| Formula | System | Functional | Remark | Result |
|---|---|---|---|---|
| an adatom of Ti on free-standing monolayer 1T-PtSe2 | - | r2SCAN+rVV10 + spin-orbit coupling | such values missed their lab check | transition level above valence band (+2/+1) -0.69 eV; transition level below conduction band (+2/+1) 2.09 eV; transition level relative to the vacuum level (+2/+1) -6.44 eV |
| bond scission of adsorbed SiI3OCH(CH3)2 that gives CH3CH(CH3)O* and SiI3* on Si-terminated C54-type TiSi2(111) | - | RPBE//rev-vdW-DF2 | only an estimate, as no saddle converged; the reactant is unbound in this method, so this means little | activation barrier from the adsorbed reactant 1.12 eV |
| monoclinic zirconium dioxide | Ba_Zr | DD-RSH-CAM | the carriers may be the host's own; a charge may not be stable | highest stable charge 2 e |
| slab model of the orthorhombic Pca21 Hf0.5Zr0.5O2 (100) surface (free-standing, 5 cation layers) | polar axis along c, alternating Hf and Zr planes, clean surfaces | HSE06 on r2SCAN+rVV10 geometries | not checked against measurements | surface energy (mean of both faces) 1.4 J/m2; energy relative to the bulk monoclinic (P21/c) phase 523.0 meV per cation; energy of the crystal that it was cut from relative to the bulk monoclinic (P21/c) phase 66.5 meV per cation; vacuum level at the polarization's positive face minus that at its negative face -0.12 eV |